Simulation summary

1. C$_{10}$H$_{20}$Cl$_{3}$NbO$_{2}$ (P$\bar{1}$): r2SCAN+rVV10 shifted to the HSE06 gap refractive index at long wavelengths 1.74, electronic permittivity 3.03, refractive index at 589 nm 1.77, birefringence at long wavelengths 0.063, birefringence at 589 nm 0.070, Abbe number 31
2. α-As2Te3 (C2/m): r2SCAN+rVV10 shifted to the HSE06 gap refractive index at long wavelengths 5.39, electronic permittivity 29.1, refractive index at 589 nm 5.76, birefringence at long wavelengths 1.399, birefringence at 589 nm 1.186, onset of direct absorption at 1 per μm 0.90 eV; vs expt.: As2Te3 (phase not stated): refractive index = 3.8 (film, wavelength 1-8 um)